Calculated properties

Cu3Sr, (11-20) thin film, thickness of about 10 Å, with substitution of the outermost Cu by Zn / PBEsol / average nearest-neighbor distance 2.584 Å / thickness excluding van der Waals radii 8.611 Å / nearest-neighbor distance between a substituted site and the rest of the film 2.448 Å
(001)-oriented tetragonal FeCa4O5 surface in No. 87, 9.4 Å thick / r2SCAN / average nearest-neighbor distance 2.262 Å / distance between the top and bottom atomic planes of the slab 7.083 Å / shortest interatomic distance d_min 2.146 Å
(001)-oriented orthorhombic Ni3Mo surface in No. 59, 8.8 Å thick / r2SCAN / average nearest-neighbor distance 2.457 Å / distance between the top and bottom atomic planes of the slab 7.103 Å / shortest interatomic distance d_min 2.436 Å
(11-20)-oriented trigonal Sn2V4Nb3 surface in No. 164, 4.5 Å thick / r2SCAN / average nearest-neighbor distance 2.500 Å / distance between the top and bottom atomic planes of the slab 2.962 Å / shortest interatomic distance d_min 2.400 Å